First-principles data

Li2CaPaS4 (I-4m2) | r2SCAN | mean Bader charge (Li): 0.91 e | mean Bader charge (Ca): 1.50 e | mean Bader charge (Pa): 2.24 e | mean Bader charge (S): -1.39 e